## [Cr(C2H4NO2)2(H2O)2]⁺(aq), octahedral, quartet, ligand bound by 2 amine N and 2 carboxyl O; ligand, in any protonation state: glycinate
B3LYP-D4/C-PCM with 12 explicit outer waters results
average bond distance between Cr and the carboxyl O of the ligand: 1.965 Å
average Cr–N(amino) bond distance: 2.082 Å
d_avg(Cr–OH₂): 1.998 Å
nHB donated to outer-shell waters: 7
H-bond count with outer waters (solute as acceptor): 4